DFT results

r2SCAN predicts that BaCaCu2Zn2 (P-3m1) has a 5p-projected electron count per Ba site in the occupied bands of 6.0, an occupied Ba 5p band centre relative to E_F of -14.03 eV, a 3d-projected electron count per Cu site in the occupied bands of 9.9, an occupied Cu 3d band centre relative to E_F of -2.94 eV, a 3d-projected electron count per Zn site in the occupied bands of 10 and an occupied Zn 3d band centre relative to E_F of -7.42 eV.
r2SCAN gives GdCu4Ag (F-43m) an E_form of -0.20 eV/atom.
r2SCAN predicts that HfZrSi2 (Amm2) has a real part of the dielectric constant at a wavelength of 633 nm of 1.3 and an imaginary part of the dielectric function at 633 nm of 18.
r2SCAN predicts that Ni8RuRh2 (C2/m) has a mean Bader effective charge Q_B of Ni of 0.08 e, a mean Bader effective charge Q_B of Ru of 0.00 e and a mean Bader effective charge Q_B of Rh of -0.31 e.
r2SCAN gives Co2Ni5Pt2 (C2/m) a magnetic moment on the cobalt atom of 2.12 μ_B and a magnetic moment on the platinum atom of 0.34 μ_B.
r²SCAN shifted to the HSE06 gap predicts that Ag2GaAlO4 (P-3m1) has a refractive index at 589 nm (E ⊥ c) of 2.33 and a refractive index n_c at 589 nm of 2.22.
r²SCAN+rVV10 predicts that orthorhombic CsCaI3 (Pnma) has a slope of E_g versus pressure of -1.3 meV/GPa, a calculated dE_g/d ln V of 0.02 eV and a bulk modulus of elasticity of 17.6 GPa.
r²SCAN shifted to the HSE06 gap gives anti-Ruddlesden-Popper Na4OI2 a refractive index n (λ → ∞) of 1.80, an ε_inf of 3.23, a 589 nm refractive index of 1.84, an optical anisotropy Δn in the long-wavelength limit of 0.002, a Δn(589 nm) of 0.002 and a ν_d of 23.
r²SCAN shifted to the HSE06 gap gives LaAl2B28 (P1) a calculated optical absorption onset relative to E_g of 0.21 eV, a threshold energy for direct absorption of 10 per micrometer of 0.98 eV, an optical absorption coefficient for vertical transitions at a wavelength of 589 nm of 9.4 per μm and an ideal solar conversion efficiency of a 0.5 micron thick PV cell without phonon-assisted absorption of 3.8 %.
r²SCAN+rVV10 predicts that K2HoYSe4 (P2/m) has an Y-site V_zz of 1.12 ×10²¹ V/m² and an EFG asymmetry parameter η at the Y site of 0.11.
r2SCAN predicts that Sc2Ag2Zn15 (R-3m) has an E_form of -0.20 eV/atom.
r²SCAN+U+rVV10 predicts that BaFe2I8 (C2/m) has a cell volume per atom of 43.7 Å³/atom.